DFT results

| compound | case | theory | result |
|---|---|---|---|
| [Cu(C4H4O6)(H2O)3] in water | octahedral, doublet, ligand bound by 1 alcohol OH and 2 carboxyl O, protonated at alcohol O and coordinated alcohol O; ligand, in any protonation state: L-tartrate | ωB97M-V/SMD//B3LYP-D4 with no outer waters | net atomic charge of copper from intrinsic atomic orbitals 1.43 e; intrinsic atomic orbital charge on the L-tartrate ligand -1.65 e; mean IAO partial charge on the H₂O ligands 0.08 e; net atomic charge of the most positive H from IAO population analysis 0.439 e; atomic spin population of copper 0.77 |
| [Cu(C3H4N2)2(H2O)4]²⁺ in aqueous solution | octahedral, doublet, ligand bound by 2 ring N, protonated at ring N ×2; ligand, in any protonation state: imidazole | ωB97M-V/SMD//B3LYP-D4 with no outer waters | net atomic charge of copper from intrinsic atomic orbitals 1.39 e; mean intrinsic atomic orbital charge per imidazole ligand 0.17 e; mean IAO partial charge on the H₂O ligands 0.07 e; net atomic charge of the most positive H from IAO population analysis 0.436 e; atomic spin population of copper 0.75 |
| [Cu(CO3)(H2O)2]⁻ anion in water | T-shaped, singlet, ligand bound by 1 O; ligand, in any protonation state: carbonate | ωB97M-V/SMD//B3LYP-D4 with no outer waters | net atomic charge of copper from intrinsic atomic orbitals 0.72 e; sum of IAO partial charges over the atoms of the CO3 ligand -1.71 e; mean IAO partial charge on the H₂O ligands 0.00 e; net atomic charge of the most positive H from IAO population analysis 0.442 e |
| aqueous [Cu(C3H3O4)(H2O)4]⁺ | square pyramidal, doublet, ligand bound by 1 carboxyl O, protonated at carboxyl O; ligand, in any protonation state: malonate | ωB97M-V/SMD//B3LYP-D4 with no outer waters | net atomic charge of copper from intrinsic atomic orbitals 1.45 e; intrinsic atomic orbital charge on the malonate ligand -0.67 e; mean IAO partial charge on the H₂O ligands 0.05 e; net atomic charge of the most positive H from IAO population analysis 0.445 e; atomic spin population of copper 0.77 |
| aqueous [Cu(C6H12NO4)(H2O)] | roughly tetrahedral, singlet, ligand bound by 1 alcohol OH, 1 amine N and 1 carboxyl O, protonated at alcohol O and coordinated alcohol O; ligand, in any protonation state: bicinate | ωB97M-V/SMD//B3LYP-D4 with no outer waters | net atomic charge of copper from intrinsic atomic orbitals 0.71 e; intrinsic atomic orbital charge on the bicinate ligand -0.72 e; net charge of the inner-sphere water molecule in the intrinsic atomic orbital basis 0.01 e; net atomic charge of the most positive H from IAO population analysis 0.423 e |
| [Cu(H2O)4]+ in aqueous media | tetrahedral coordination, spin singlet | ωB97M-V/SMD//B3LYP-D4 with no outer waters | net atomic charge of copper from intrinsic atomic orbitals 0.76 e; mean IAO partial charge on the H₂O ligands 0.06 e; net atomic charge of the most positive H from IAO population analysis 0.430 e |
| [Cu(HSO4)(H2O)3] in water | distorted seesaw, singlet, ligand bound by 1 sulfuryl O, protonated at sulfuryl O; ligand, in any protonation state: sulfate | ωB97M-V/SMD//B3LYP-D4 with no outer waters | net atomic charge of copper from intrinsic atomic orbitals 0.74 e; intrinsic atomic orbital charge on the hydrogen sulfate ligand -0.98 e; mean IAO partial charge on the H₂O ligands 0.08 e; net atomic charge of the most positive H from IAO population analysis 0.439 e |
| [Cu(C7H5O2)(H2O)5]+ in aqueous media | octahedral, doublet, ligand bound by 1 carboxyl O; ligand, in any protonation state: benzoate | ωB97M-V/SMD//B3LYP-D4 with no outer waters | net atomic charge of copper from intrinsic atomic orbitals 1.44 e; intrinsic atomic orbital charge on the benzoate ligand -0.71 e; mean IAO partial charge on the H₂O ligands 0.05 e; net atomic charge of the most positive H from IAO population analysis 0.440 e; atomic spin population of copper 0.79 |
| [Cu(NH3)2(OH)(H2O)2]+ in aqueous media | square pyramidal, doublet | ωB97M-V/SMD//B3LYP-D4 with no outer waters | net atomic charge of copper from intrinsic atomic orbitals 1.37 e; mean q_IAO per NH₃ ligand 0.15 e; q_IAO(OH ligand) -0.78 e; mean IAO partial charge on the H₂O ligands 0.05 e; net atomic charge of the most positive H from IAO population analysis 0.432 e; atomic spin population of copper 0.70 |
| aqueous [Cu(CH4N2O)(H2O)5]²⁺ | octahedral, doublet, ligand bound by 1 carbonyl O; ligand, in any protonation state: urea | ωB97M-V/SMD//B3LYP-D4 with no outer waters | net atomic charge of copper from intrinsic atomic orbitals 1.46 e; intrinsic atomic orbital charge on the urea ligand 0.11 e; mean IAO partial charge on the H₂O ligands 0.08 e; net atomic charge of the most positive H from IAO population analysis 0.441 e; atomic spin population of copper 0.80 |
| [Cu(CH2N5)2(H2O)3] in water | square pyramidal, doublet, ligand bound by 2 ring N; ligand, in any protonation state: 5-aminotetrazolate | ωB97M-V/SMD//B3LYP-D4 with no outer waters | net atomic charge of copper from intrinsic atomic orbitals 1.39 e; mean intrinsic atomic orbital charge per 5-aminotetrazolate ligand -0.75 e; mean IAO partial charge on the H₂O ligands 0.04 e; net atomic charge of the most positive H from IAO population analysis 0.424 e; atomic spin population of copper 0.74 |
| aqueous [Cu(C3H2O4)2(H2O)]²⁻ | square pyramidal, doublet, ligand bound by 4 carboxyl O; ligand, in any protonation state: malonate | ωB97M-V/SMD//B3LYP-D4 with no outer waters | net atomic charge of copper from intrinsic atomic orbitals 1.39 e; mean intrinsic atomic orbital charge per malonate ligand -1.71 e; net charge of the inner-sphere water molecule in the intrinsic atomic orbital basis 0.03 e; net atomic charge of the most positive H from IAO population analysis 0.420 e; atomic spin population of copper 0.74 |
| aqueous [CuF3]²⁻ ion | distorted T-shaped, singlet | ωB97M-V/SMD//B3LYP-D4 with no outer waters | net atomic charge of copper from intrinsic atomic orbitals 0.73 e; mean q_IAO per F ligand -0.91 e |